formula & system & method & remark & segregation energy relative to the film midplane, with E_seg < 0 meaning segregation is favourable [eV per Zn] \\
\hline
free-standing (001) slab of monoclinic (P21/c) ZrO2 with 6 cation layers & 2×1 cell, bare, doped with 1 Zn for Zr and 1 O vacancy per 54 Å² cell, dopants in the outermost cation layer & LDA on r2SCAN+rVV10 geometries & the same calculation in r2SCAN+rVV10 missed its lab check; the doped film is only metastable with the dopants in the middle & -1.769 \\